Calculated properties

According to r2SCAN+rVV10, Ba3EuI8 (I4/mmm) has a number of electrons in occupied 5p states per Ba atom of 6.0, a DOS-weighted average of E − E_VBM over occupied Ba 5p states of -14.43 eV, a number of electrons in occupied 5d states per Eu atom of 1.1, a number of electrons in occupied 4f states per Eu atom of 7.0, a DOS-weighted average of E − E_VBM over occupied Eu 4f states of -0.09 eV and a number of electrons in occupied 5p states per I atom of 5.7.

At the r2SCAN level, Ti4Nb2In3C3 (C2/c, No. 15) shows a number of electrons in occupied 3d states per Ti atom of 2.8, a titanium 3d band centre (filled states only, Fermi level at zero) of -2.44 eV, a number of electrons in occupied 4d states per Nb atom of 4.1, a niobium 4d band centre (filled states only, Fermi level at zero) of -3.08 eV, a number of electrons in occupied 5s states per In atom of 1.1 and an indium 5s band centre (filled states only, Fermi level at zero) of -5.72 eV.

According to r2SCAN, RbPbPdF6 (Imma, No. 74) has a number of electrons in occupied 4d states per Pd atom of 7.9, a DOS-weighted average of E − E_VBM over occupied Pd 4d states of -2.99 eV, a number of electrons in occupied 2p states per F atom of 5.6 and a DOS-weighted average of E − E_VBM over occupied F 2p states of -3.64 eV.

According to r2SCAN, Sr2Ag2Sn (P4/mbm, No. 127) has a number of electrons in occupied 4d states per Ag atom of 9.9, a silver 4d band centre (filled states only, Fermi level at zero) of -5.09 eV, a number of electrons in occupied 5s states per Sn atom of 1.8, a tin 5s band centre (filled states only, Fermi level at zero) of -6.98 eV, a number of electrons in occupied 5p states per Sn atom of 3.7 and a tin 5p band centre (filled states only, Fermi level at zero) of -1.65 eV.

At the r2SCAN level, Mg6PdAg3 (P2_1/m, No. 11) shows a number of electrons in occupied 4d states per Pd atom of 9.7, a palladium 4d band centre (filled states only, Fermi level at zero) of -3.13 eV, a number of electrons in occupied 4d states per Ag atom of 9.9 and a silver 4d band centre (filled states only, Fermi level at zero) of -5.39 eV.

At the r2SCAN level, Ti5PdPt2 (P-4m2, No. 115) shows a number of electrons in occupied 3d states per Ti atom of 2.9, a titanium 3d band centre (filled states only, Fermi level at zero) of -1.69 eV, a number of electrons in occupied 4d states per Pd atom of 9.2, a palladium 4d band centre (filled states only, Fermi level at zero) of -3.94 eV, a number of electrons in occupied 5d states per Pt atom of 8.8 and a platinum 5d band centre (filled states only, Fermi level at zero) of -4.24 eV.

According to r2SCAN, LaCu4Zn2 (I4/mmm, No. 139) has a number of electrons in occupied 3d states per Zn atom of 10 and a zinc 3d band centre (filled states only, Fermi level at zero) of -7.42 eV.

At the r2SCAN level, NdMnGe (P4/nmm, No. 129) shows a number of electrons in occupied 4p states per Ge atom of 3.4 and a germanium 4p band centre (filled states only, Fermi level at zero) of -2.55 eV.